With RPBE on rescaled r²SCAN geometries, we obtain for H bound to a monovacancy in hexagonal Ru (P63/mmc) (exposed to H2 gas at 1 bar, equilibrium vacancy population, compound formation suppressed) (remark: not checked against measurements) a log₁₀ c_eq (dissolved H atoms per host atom, T = 100 °C) of -38.1, a log₁₀ c_eq (dissolved H atoms per host atom, T = 400 °C) of -22.5 and a log₁₀ c_eq (dissolved H atoms per host atom, T = 800 °C) of -15.2.
With RPBE on rescaled r²SCAN geometries, we obtain for a H(i) center in trigonal V2N (P-31m) (in equilibrium with H2 at 1 bar, compound phases excluded) (remark: not checked against measurements) a log₁₀ c_eq (dissolved H atoms per host atom, T = 100 °C) of -5.3, a log₁₀ c_eq (dissolved H atoms per host atom, T = 400 °C) of -4.7 and a log₁₀ c_eq (dissolved H atoms per host atom, T = 800 °C) of -4.4.
With r²SCAN+rVV10 on rescaled r²SCAN geometries, we obtain for a H(i) center in cubic Rh (Fm-3m) (in equilibrium with H2 at 1 bar, compound phases excluded) a log₁₀ c_eq (dissolved H atoms per host atom, T = 100 °C) of -5.7, a log₁₀ c_eq (dissolved H atoms per host atom, T = 400 °C) of -4.6 and a log₁₀ c_eq (dissolved H atoms per host atom, T = 800 °C) of -4.0.
With r²SCAN+rVV10 on rescaled r²SCAN geometries, we obtain for a H(i) center in hexagonal Ta2AlC (P63/mmc) (in equilibrium with H2 at 1 bar, compound phases excluded) (remark: not checked against measurements) a log₁₀ c_eq (dissolved H atoms per host atom, T = 100 °C) of -7.8, a log₁₀ c_eq (dissolved H atoms per host atom, T = 400 °C) of -5.9 and a log₁₀ c_eq (dissolved H atoms per host atom, T = 800 °C) of -5.0.